{"formula": "NaZn2Al2", "sg": "No. 139", "xc": "optB88-vdW", "N(E) within ~0.2 eV of E_F [states/eV per atom]": 0.370}
{"formula": "HfNbO4", "sg": "No. 115", "case": "-2.4% uniaxial strain along [110]", "xc": "DFT (PBE)", "N(E) within ~0.2 eV of E_F [states/eV per atom]": 0.657, "strain energy [meV per atom]": 7.120, "uniaxial stress (+ tensile, − compressive) [GPa]": -8.449}
{"formula": "Bi2RuFeO6", "sg": "No. 146", "xc": "DFT (PBE)", "N(E) within ~0.2 eV of E_F [states/eV per atom]": 0.620, "spin polarisation near the Fermi level [%]": 35.16, "maximum spin magnetic moment on a single atom [Bohr magnetons]": 3.443}
{"formula": "CoV2RuO6", "sg": "No. 146", "case": "+2% biaxial strain in the (0001) plane", "xc": "DFT (PBEsol)", "N(E) within ~0.2 eV of E_F [states/eV per atom]": 0.525, "spin polarisation near the Fermi level [%]": 99.63, "maximum spin magnetic moment on a single atom [Bohr magnetons]": 1.024, "strain energy [meV per atom]": 4.485, "half-trace of the in-plane stress tensor (compression negative) [GPa]": 3.907}